crystal & space group & theory & minimum optical phonon frequency ω_min at the Γ point (imaginary modes negative) [1/cm] \\
\hline
KTi3O6 & P21/m & PBEsol & 80.52 \\
Pb2HgF6 & Immm, orthorhombic & PET-MAD-S 1.6 (machine-learned potential) & 58.60 \\
RbSnCl2I & P-1, triclinic & PBEsol & 11.12 \\
SrBeSbH & P3m1, trigonal & PBEsol & 125.8 \\
IrCo3Ni & R3m & PBEsol & 77.45 \\
Mg4IrPtSi2 & P-6m2, hexagonal & PBEsol & 79.79 \\
SrPd2Al & R-3m, rhombohedral & PET-OMat-S (machine-learned potential) & 78.66 \\
Zr3GeO & Cmcm & PBEsol & 111.1 \\